harmonic transition-state theory on rev-vdW-DF2 gives the reaction Ir(cod)(Cp)* + O* → Ir(cyclo[CCHCHCHCH])(cod)* + OH* on Ir(100) (cod: 1,5-cyclooctadiene) (remark: this method missed its lab check on barriers; a lower minimum lies just before the saddle) a log10(kf/s⁻¹) at 200 °C, per site at unit coverages of 9.4, a log10(kf/s⁻¹) at 300 °C, per site at unit coverages of 9.9 and a log10(kf/s⁻¹) at 400 °C, per site at unit coverages of 10.3. rev-vdW-DF2 predicts that the decomposition of N(CH3)2* to CH3NCH2* + H* over silicon-terminated NbSi2(10-12) with preadsorbed nitrogen (5.9 atoms/nm²) (cell cross-section 1.53 nm^2) (remark: this method missed its lab check on clean surfaces' barriers; the layer has a lower arrangement that the search missed; the surface itself rearranges; the barrier may be too low, as DFT didn't follow the whole path) has a transition-state energy relative to that on the clean surface, both referenced to the gas phase of -0.03 eV. rev-vdW-DF2 with HSE06 band edges predicts that Fe on Mg's site in MgZnSe2 (P-4m2) (an ordered alloy, with the pure elements as reservoirs) (remark: not checked against measurements) has an energy of defect formation with the Fermi level at the gap centre of 2.65 eV and a q minimizing the formation energy E_f(q) at EF = Eg/2 above the VBM of 0.00 e. r²SCAN+rVV10 gives the reaction Si-N + CH3OH → Si-OCH3 + H-N of one molecule with one Si-N bond in amorphous SiOCN with 11 at.% H (Si40O40N18C10H14 model) (at one 1.78 Å bond picked as typical, with the attacked Si bonded to 1 O, 2 N and 1 C, and the leaving N to 3 Si at angles of 109° and 126° to the bond, with the molecule beside it, before it reacts) (remark: the glass is a bond-switching model) a distance of the departing nitrogen atom from the attacked silicon atom of 1.78 Å, a distance between the attacked Si and the O of the molecule of 5.17 Å, an internuclear distance r from the transferred H to the O of the attacking molecule of 0.97 Å and a distance between the leaving-group nitrogen and the transferring hydrogen of 6.41 Å. collision-limit rate theory on PBE0-D3(BJ)//ωB97X-D3(BJ) gives RhCl3 + CH3CH2OH → Rh(CH3CH2O)Cl2 + HCl (gas-phase protonolysis) (remark: the same calculation in ωB97M-V missed its lab check on rates; no saddle was found, and the real rate may be far lower; a ground state's spin is unsure) an upper bound on log10 k_HPL at 100 °C (k in cm³/molecule/s) of -11.6, an upper bound on log10 k_HPL at 200 °C (k in cm³/molecule/s) of -11.3, an upper bound on log10 k_HPL at 300 °C (k in cm³/molecule/s) of -11.1 and an upper bound on log10 k_HPL at 400 °C (k in cm³/molecule/s) of -11.0. r²SCAN+rVV10 gives O2 adsorbed on α-cristobalite SiO2(101) with 4.9 Si-H per nm² (adsorbed as the whole molecule, 0.61 per square nanometre) (remark: not checked against measurements; at best metastable, as a reacted form is lower in r2SCAN+rVV10) an adsorption energy E_ads (negative = exothermic) of -0.14 eV. HSE predicts that H interstitial near the Si(001) interface with SiO2 (1.2 Å deep in the Si from interface 1, bonds to 2 Si at charge +1 vs. 1 Si at charge -1) (remark: one site in one model; shallow levels aren't counted) has a q(EF = E_VBM), Si of 1 e and a charge state of lowest formation energy at the Si conduction band minimum of -1 e. r²SCAN on r²SCAN+rVV10 geometries predicts that an O atom (in OH; bonded to H, and to 2 W of the surface; donating an H bond to O) of reacted BuPO3H2 (split into C4H10O2P (on W) and OH (on W)) on bare W(110) slab (at a coverage of 0.67/nm²) (remark: other products may be lower) has an initial-state Bader charge of O (no core hole) of -1.28 e, a final-state Bader charge of O, including the core-hole charge of -0.85 e and an extra electrons in the adsorbate's Bader volumes with the core hole relative to the ground state (overestimate of charge transfer) of 0.50.